1. Zr2CsTe3 (space group #187): GGA-PBEsol density 6.65 g/cc, electronic DOS g(E_F) 0.84 per eV per atom
2. VLaNaO4 (space group #129): r²SCAN, for its lowest face E_surf 0.38 J/m^2, ionization potential of the surface 2.81 eV